First-principles data

| crystal | symmetry | system | method | remark | bulk modulus [GPa] |
|---|---|---|---|---|---|
| NbAg₂LiSe₄ | P4̄2m | - | r²SCAN | - | 17 |
| FeRuSc₄ | I422 | at 4 GPa | PET-OMat-S (machine-learned potential) | - | 98 |
| WSnS₄ | R3m | - | rVV10 | - | 47 |
| Ni₂MgB₂ | I4/mmm | - | PBEsol | - | 196 |
| Fe₃Co₅ | Cmmm | - | LDA | - | 255 |
| CoW₄Nb₅ | P4/mmm | - | PBEsol | not the ground state; doubtful | 242 |
| MoTiP₂ | P6₃/mmc | - | r²SCAN | - | 180 |
| RuY | Pm3̄m | - | r²SCAN | - | 118 |
| ZnCu₃Ca₂ | R3̄m | - | SevenNet-0 (machine-learned potential) | - | 60 |
| Co₂BiF₉ | P321 | - | PET-OMat-S (machine-learned potential) | - | 16 |
| Cu₃Pt₂Co | Pmmm | - | r²SCAN | - | 196 |
| In₂Ba | Imma | - | r²SCAN | - | 35 |
| Al₃CuNi₂Y₃ | P6̄2m | - | SevenNet-0 (machine-learned potential) | - | 87 |
| L12 ZrPt3 | Pm-3m | - | PBEsol | - | 251 |
| VMnFeGa | F-43m | - | rVV10 | - | 209 |
| FeBaSb₂O₆ | R3 | - | PBEsol | - | 50 |